[r2SCAN] Au2S2Sb (C2/m, no. 12): density = 7.56 g/cm³, energy above competing phases = 4 meV/atom, cohesive energy = 3.24 eV/atom
[r2SCAN+rVV10] Co3PtTe8 (C2/m, no. 12): density = 8.32 g/cm³, energy above competing phases = 19 meV/atom, cohesive energy = 3.66 eV/atom, states at Fermi level = 0.40 per eV per atom